DFT results

compound; space group; system; theory; result
monoclinic HfO2; P21/c; As on Hf's site, charge +1; HSE06; "minimum arsenic–oxygen separation r_min 1.81 angstrom; k_stretch(As–O) for the nearest O 9.5 eV/Å²; As–O distance to the 2nd nearest O atom 1.82 angstrom; k_stretch(As–O) for the 2nd closest O atom to As 7.9 eV/Å²; distance between As and its 3rd closest O neighbor 1.85 angstrom; As–O stretching force constant for the 3rd nearest O atom 7.7 eV/Å²"
rock-salt magnesium oxide; -; As interstitial defect, in the q = -1 charge state; r2SCAN; "minimum arsenic–oxygen separation r_min 1.79 angstrom; k_stretch(As–O) for the nearest O 26.0 eV/Å²; d(As–Mg) for the 3 closest Mg atoms 2.26 angstrom; radial force constant k_r between As and each of its 3 nearest Mg neighbours 13.6 eV/Å²"